With r²SCAN, we obtain for an In atom (bonded to 5 O; 3.06 Å from the defect) at an O vacancy (charge 0; the missing O was bonded to 1 In, 1 Ga and 1 Zn; nearest metals Zn at 1.7 Å, In at 1.7 Å, Ga at 2.8 Å, In at 3.1 Å and Ga at 3.3 Å) in low-density a-InGaZnO4 (ρ = 5.24 g/cm³) (remark: not checked against measurements; a learned potential made the glass; with the core hole its sign may differ) an initial-state In 1s binding-energy shift (relative to its element's mean in the defect-free film) of 0.01 eV and an initial-state In 1s binding-energy shift (relative to the same atom without the defect) of 0.06 eV.